DFT results

- an intermediate of the gas-phase ligand exchange Ir(EtCp)(cod) + AlCl3 → Ir(cod)Cl + Al(EtCp)Cl2, singlet, with both the old and the new bonds; cod: 1,5-cyclooctadiene: ωB97X-D3(BJ) S − ΣS(free reactants) at 298 K, 1 bar -179.9 J/(mol K), total Hirshfeld charge of the reactant 1 fragment 0.19 e
- amorphous In-Ga-Zn oxide (In:Ga:Zn = 2:3:1), O atom (bonded to 2 In and 1 Ga; to 3 In and 1 Ga without the defect; 2.91 Å from the defect) at interstitial H (charge +1; as a hydroxyl; nearest metals Ga at 2.6 Å, Zn at 2.6 Å, In at 2.7 Å, In at 2.7 Å and In at 2.7 Å): r2SCAN (remark: not checked against measurements; a learned potential made the glass; the structure isn't a minimum in HSE06; includes a lasting rearrangement of the glass; without the cell's charged background, about 0.2 eV higher per unit of positive charge; with the core hole its sign may differ) O 1s XPS binding energy shift (initial-state approximation) referenced to the mean of all O sites in the defect-free film -0.07 eV, initial-state O 1s core-level shift (CLS) from the same atom's binding energy in the pristine structure -0.12 eV
- a-Ga-Zn-O (cation ratio Ga:Zn = 5:1), O atom (bonded to 2 Ga and 1 Zn; 2.42 Å from the defect) at an O vacancy with one H 2.4 Å away (charge -1; as H on metal; the missing O was bonded to 2 Ga and 1 Zn; the metals nearest to the vacant site are Ga at 1.5 Å, Zn at 1.7 Å, Ga at 2.1 Å, Ga at 2.6 Å and Ga at 2.9 Å): HSE06 on r2SCAN geometries (remark: such values missed their lab check; a learned potential made the glass; metals trap two of the electrons) ¹⁷O quadrupole coupling constant (C_Q) 5.50 MHz
- pristine Al(111), ordered monolayer of the phosphonic acid C18H39O3P (R-PO(OH)2 → RPO3H* + ½ H2, R = octadecyl), 4.84 molecules/nm², 1 per cell: rev-vdW-DF2 (remark: not checked against measurements; a thicker slab binds a little more weakly) monolayer formation energy per molecule from the uncoated substrate and the vapor (negative values favorable) -3.85 eV, area-normalised energy of reaction between the uncoated substrate and the vapour (negative when exothermic) -18.6 eV/nm²